First-principles data

When splitting of chemisorbed SiH2I2 into adsorbed SiH2I and an iodine adatom on Si-terminated C54-type TiSi2(111) is calculated with r2SCAN+rVV10//rev-vdW-DF2 (remark: not checked against measurements; a pose with a barely broken bond is lower), the ΔE of reaction with adsorbates at infinite separation is -0.92 eV.

When an O atom (neighbours Ga at 1.90 Å (which has 3 O), Ga at 1.91 Å (4 O), Zn at 2.17 Å (5 O), In at 2.19 Å (5 O); 2.96 Å from the defect) at an O vacancy (charge 0; the missing O was bonded to 1 In and 2 Ga; nearest metals Ga at 1.5 Å, Ga at 1.6 Å, In at 2.7 Å, Zn at 3.3 Å and In at 3.5 Å) in a-In–Ga–Zn–O with cation ratio In:Ga:Zn = 1:3:2 (spectral broadening 1 eV, measured ZnO peak used as the energy calibration standard) is calculated with r2SCAN with half a core hole (remark: not checked against measurements; a learned potential made the glass), the O K-edge XANES peak height (absolute cross section, peak 1 of 3) is 0.98 Mb, the σ_peak (O K-edge, 2nd of 3 peaks) is 1.38 Mb and the σ_abs at the 3rd of 3 O K-edge peaks is 0.43 Mb.

When F incorporated on the As sublattice in zinc-blende boron monoarsenide (1×10²⁰ defects per cm³ in the +1 charge state, 1 unpaired spin each, F displaced from the lattice site, without phonon-carrier scattering) is calculated with PBEsol (partly with r2SCAN force constants) + T-matrix and Boltzmann transport (remark: the same calculation in r2SCAN missed its lab check on dopants that give free carriers; leaves out scattering by the defect's spin or reorientation; from a small supercell, whose images affect the defect strongly), the lattice thermal conductivity at room temperature with defect scattering from the mass difference only is 233 W/m-K and the κ_L (300 K, defect IFC perturbation only) is 83.3 W/m-K.

We ran r2SCAN+rVV10 on Bi adatom on freestanding N-doped divacancy graphene with 4 N atoms substituted at the vacancy edge (remark: not checked against measurements) and found that its permeation barrier across the sheet, referenced to the landing site is 3.86 eV.

We ran DD-PBE0 on HSE06 geometries on Mg on Si's site next to N on O's site in alpha-quartz SiO2 [P3221] (charge +1, spin 1, about C1 symmetry) (remark: such values missed their lab check; not corrected for spin contamination) and found that its spin-spin dipolar zero-field splitting parameter D is 43688 MHz and its absolute value of the rhombic ZFS parameter E (spin-spin part) is 369 MHz.

When a Ga atom (bonded to 4 O at 1.80 to 1.90 Å) in a-InGaZnO4 (cooling rate 3 K/ps) (quenched sample no. 2, free of defects) is calculated with r2SCAN meta-GGA (remark: such values missed their lab check; a learned potential made the glass), the NQCC C_Q for Ga-71 is -15.1 MHz and the η_Q is 0.43.

When splitting of chemisorbed CH3NH into adsorbed CH2NH and a hydrogen adatom on Si-terminated MoSi2(112) with the tetragonal structure is calculated with optB88-vdW//rev-vdW-DF2 (remark: the same calculation in rev-vdW-DF2 missed its lab check), the E_a from the adsorbed reactant is 1.24 eV.

We ran r2SCAN+rVV10 on the reaction Si-O + HCl → Si-Cl + H-O of one molecule with one Si-O bond in organosilicate glass (SiCOH) with CH2 as a quarter of its bridges (modelled as Si32C16O48H32) (lowest found in a search over such bonds) (remark: barely checked against measurements; the glass is a bond-switching model; probably about 0.2 eV too low, to judge by coupled cluster on molecules; the attacked bond doesn't fully break) and found that its transition-state energy relative to the gas-phase molecule and pristine glass is 0.83 eV.